Calculated properties

| Compound | Symmetry | Functional | low-frequency dielectric constant |
|---|---|---|---|
| Ag2PdP2O7 | C2/c | r²SCAN | 8.5 |
| Rb2Ti6O13 | C2/m | r²SCAN | 36.1 |